First-principles data

When VNiGa (space group #187) is calculated with MACE-MPA-0 (machine-learned potential), the elastic constant C44 is 43.95 GPa, the Poisson's ratio (Hill average) is 0.330, the longitudinal speed of sound in a polycrystal is 5.407 km/s, the transverse speed of sound in a polycrystal is 2.726 km/s and the elastic Debye temperature is 390.0 K.

We ran HISS on the Ag2Te3(001) surface (space group #71) (film thickness 14.9 Å) (remark: doubtful: it includes the strain energy of another functional's geometry) and found that its surface energy is 0.27 J/m².

We ran SOGGA on CuGeNO (space group #26) and found that its electron effective mass is 0.52 electron masses.

We ran vdW-DF2 on the Y2IrNiAl(100) surface (space group #44) (film thickness 6.2 Å) and found that its density of states within about 0.2 eV of the Fermi level is 0.755 states/eV per atom.